{"formula": "Au2CdGeSe2S2", "sg": "P1", "xc": "MACE-MPA-0 (machine-learned potential)", "K0 [GPa]": 19}
{"formula": "Ga9NAs8", "sg": "P31m, #157", "xc": "PET-MAD-S 1.6+D3(BJ) (machine-learned potential)", "stiffness matrix element C44 [GPa]": 40.17, "VRH Poisson's ratio": 0.244, "estimated Vickers hardness (empirical correlation) [GPa]": 6.804, "longitudinal wave velocity of the polycrystalline aggregate [km/s]": 4.929, "transverse acoustic velocity vT in polycrystalline form [km/s]": 2.869, "θD from elastic constants [K]": 344.0}
{"formula": "ordered K0.25Na0.25Li0.5BeSb0.25P0.75", "sg": "Cm, #8", "xc": "PET-OMAD-S (machine-learned potential)", "formation energy [eV/atom]": -0.4}
{"formula": "ScInS2", "sg": "P63/mmc, #194", "case": "under biaxial strain of -4.5% in the (0001) plane, other dimensions fixed", "xc": "DFT (PBEsol)", "lowest Γ-point phonon frequency excluding acoustic modes (imaginary reported as negative) [cm-1]": 41.86}
{"formula": "Ti3Ru2In3", "sg": "P-62m, #189", "xc": "PET-MAD-S 1.6 (machine-learned potential)", "GH [GPa]": 57.14, "Young's modulus E in the Hill approximation [GPa]": 148.8, "stiffness matrix element C11 [GPa]": 217.2, "stiffness matrix element C12 [GPa]": 104.3, "stiffness matrix element C13 [GPa]": 70.60, "stiffness matrix element C33 [GPa]": 208.5}
{"formula": "Ba2CN2BrI", "sg": "Cm, #8", "xc": "hybrid DFT (HSE06)", "calculated lowest direct bandgap [eV]": 5.145}
{"formula": "strontium metavanadate", "sg": "C2/m, #12", "case": "under 4 GPa pressure", "xc": "DFT (PBEsol)", "static dielectric constant ε0": 24}
{"formula": "Ca2SiF8", "sg": "C2/m", "xc": "DFT (PBEsol)", "K0 [GPa]": 72}
{"formula": "In2Ga2AlAs5", "sg": "R3m", "xc": "PET-OMat-S (machine-learned potential)", "stiffness matrix element C44 [GPa]": 27.62, "VRH Poisson's ratio": 0.263, "estimated Vickers hardness (empirical correlation) [GPa]": 4.648, "longitudinal wave velocity of the polycrystalline aggregate [km/s]": 4.418, "transverse acoustic velocity vT in polycrystalline form [km/s]": 2.504, "θD from elastic constants [K]": 279.6}
{"formula": "PtNiGeSi", "sg": "Pmm2, #25", "case": "under 5 GPa pressure", "xc": "hybrid DFT (HSE06)", "remark": "without LO-TO splitting", "highest optical phonon frequency at Γ [cm-1]": 416}
{"formula": "Rh2O3(II)-type gallia", "case": "uniaxially strained by -1% along [001]", "xc": "hybrid DFT (HSE06)", "maximum first-shell O–neighbour separation r_max [Å]": 2.148, "⟨ε⊥⟩ [%]": 0.297}
{"formula": "ordered PbSe0.8Te0.2", "sg": "C2/m, #12", "case": "uniaxially strained by +0.75% along [001]", "xc": "GFN1-xTB (tight binding)", "lowest Γ-point phonon frequency excluding acoustic modes (imaginary reported as negative) [cm-1]": -53.40}